Simulation summary

Q: What does RPBE//r2SCAN+rVV10 give for the reaction Hf(NMe2)4 → C8H23HfN4* + H* (by C-H scission, with the H going to the surface's O; Hf(NMe2)4 = tetrakis(dimethylamido)hafnium) on Mo(110), with half a layer of O in threefold hollows (2×1) (1.12 nm² cell) (remark: not checked against measurements; other bonds change too)?
A: The ΔE$_{rxn}$ (separated reactants → adsorbed products) is 1.57 eV.

Q: What does HSE06-D3(BJ)//r2SCAN+rVV10 give for SnCl4 adsorbed on a-HfO$_2$ slab with 6.7 surface OH per nm² (in-plane cell area 1.19 nm²) (remark: not checked against measurements; one patch of a glass that a learned potential made)?
A: The molecular ΔE$_{ads}$ (negative for binding) is -2.29 eV.

Q: What does PBEsol give for ZrO$_2$ in the tetragonal P42/nmc structure with Sc replacing 6.25% of the cations, charge-balanced by vacancies on 1.56% of the O sites (polar-phase (001) in-plane lattice, ε$_∥$ = 0%, this phase in its lowest-energy epitaxial orientation, single quasirandom Zr$_{30}$Sc$_2$O$_{63}$ supercell) (remark: not checked against measurements)?
A: The ⟨ε$_∞$⟩ is 5.50.

Task: estimate the HISS result for H interstitial near the amorphous HfO$_2$/amorphous Al$_2$O$_3$ interface (z = 0.3 Å into a-Al$_2$O$_3$ (z = 0 at interface 2), nearest bonded atoms 1 O at q = +1 and 2 Hf at q = -1) (remark: one site in one model; a metastable level in HSE06; its depth differs with its charge; the same calculation in HSE06 missed its lab check).
Answer: E(+1/0) − E$_V$, with E$_V$ of amorphous HfO$_2$ 5.86 eV

Task: estimate the r2SCAN result for Sb on Te's site at the intrinsic stacking fault on (111) in ZnTe (space group F-43m) (charge -1) (remark: not checked against measurements).
Answer: dopant segregation energy at the site closest to the fault plane, taken from the side of the polar fault with the lower dopant energy, negative values meaning segregation is favored 0.026 eV and minimum segregation energy over sites near the planar fault, for the side of the polar fault on which the defect has the lower energy, negative if bound to the fault 0.011 eV

Task: estimate the scalar-relativistic LDA result for the isolated neutral Cr–Fe diatomic system (most stable electronic state found, E = 0 for the dissociated atoms) (remark: not checked against measurements).
Answer: pair interaction energy at an interatomic distance of 1.1 Å 24.56 eV, pair interaction energy at an interatomic distance of 1.2 Å 10.82 eV, pair interaction energy at an interatomic distance of 1.3 Å 3.320 eV, pair interaction energy at an interatomic distance of 1.4 Å -0.492 eV, pair interaction energy at an interatomic distance of 1.5 Å -2.201 eV and pair interaction energy at an interatomic distance of 1.6 Å -2.766 eV

Task: estimate the HSE06 on r2SCAN+rVV10 geometries result for polar orthorhombic (Pca21) HfO2 with In on 6.25% of the cation sites and compensating vacancies on 1.56% of the O sites (stress-free, one quasi-random Hf30In2O63 cell) (remark: not checked against measurements).
Answer: calculated band gap (counting any defect levels) 5.07 eV

Task: estimate the r2SCAN+rVV10 result for the reaction O-H* + SiH3(NiPr2) → O-SiH3* + HNiPr2 (first ligand exchange) on OH/H-terminated Si(100)-(2×1) (one of each per dimer, all OH on the same side of the dimer row) (A$_{cell}$ = 1.18 nm²).
Answer: zero-point energy correction to the activation barrier from the adsorbed state 0.04 eV, ΔE$_{ZPE}$ of the TS, referenced to infinitely separated reactants 0.07 eV, ZPE correction to E$_{ads}$ (before reaction) 0.02 eV and ΔZPE (separated reactants → separated products) 0.05 eV

Task: estimate the RPBE//rev-vdW-DF2 result for the reaction Ir(MeCp)* → Ir* + (MeCp)* on Ir(211) (remark: this method puts whole depositions too far uphill).
Answer: reaction energy for separately adsorbed reactants and products 0.18 eV

Q: What does PBEsol give for the ledge along [011] on the (100) surface terminated by the Al layer of RuAl (space group Pm$\bar{3}$m) (unreconstructed, one layer high, from the vicinal (5 -1 1) surface with terraces 10.5 Å wide, third lowest-energy edge termination in PBEsol at midway chemical potentials, whose least coordinated atom is Al with 7 neighbours, with 1 fewer Al atom per period than the crystal and its terraces would have, for the Al atom with 12 neighbours within 3.09 Å)?
A: The outward relaxation perpendicular to the vicinal surface relative to the bulk-terminated position is -0.06 angstrom and the average bond length change relative to bulk is -1.0 %.

Q: What does HSE06 give for a silicon dangling bond back-bonded to three silicon atoms near the interface of SiO$_2$ with Si(001) (z = 0.8 Å into Si, with z = 0 at interface 2) (remark: one site in one model)?
A: The total spin moment in charge state 0 is 1 μ_B, the minimum bond length at the Si atom (Si–Si bond), charge state 0 is 2.317 angstrom, the IAO partial charge on Si (charge state 0) is -0.03 e and the largest atomic Hirshfeld spin population, on Si, charge state 0 is 0.57 μ_B.

Q: What does ωB97X-D3(BJ) give for the gas-phase reaction Hf(CH3O)3Cp + Si(NH2)4 → Hf(NHSi(NH2)3)(CH3O)2Cp + CH3OH (second reactant: a molecular model of an amino group; surface modeled: silicon nitride) (remark: the new group bends back onto the metal, which a surface may not allow)?
A: The molar reaction entropy Δ$_r$S at T = 298 K and p = 1 bar is -44.5 J/(mol K) and the change in zero-point energy on reaction is 4.9 kJ mol⁻¹.

Task: estimate the RPBE//rev-vdW-DF2 result for the reaction Ti(CH3)Cl3(g) + 2 SiCl4(g) + 6 H2(g) → TiSi2(s) + CH4(g) + 11 HCl(g) (remark: this method missed its lab check, putting depositions too far uphill).
Answer: electronic energy of reaction 6.75 eV, Gibbs free energy change at 200 °C for gaseous reactants and products each at 1 bar 4.73 eV, Gibbs free energy change at 300 °C for gaseous reactants and products each at 1 bar 4.28 eV and Gibbs free energy change at 400 °C for gaseous reactants and products each at 1 bar 3.84 eV

Q: What does ωB97M(2)//PBE0-D3(BJ) give for the gas-phase reaction SiMe3Cl + HF → SiMe3F + HCl (remark: not checked against measurements; the barrier from the reactants' complex may be much higher)?
A: The ΔH‡ (298 K), one step, relative to separated reactants is 114.5 kJ mol⁻¹.

Task: estimate the ωB97M-V//ωB97X-D3(BJ) result for the gas-phase ion-pair formation e⁻ + Mo(NtBu)2(OH)2 → Mo(NtBu)2(OH)⁺ + OH⁻ + e⁻ (remark: not checked against measurements).
Answer: thermochemical onset at 0 K 9.69 eV

Task: estimate the r2SCAN+rVV10 result for a 3-atom Mo cluster on bare α-Al2O3(0001) (unreacted with the surface) (remark: this method missed its lab check; the flat form isn't level).
Answer: energy of the heaped or upright form less the flat-lying form 0.35 eV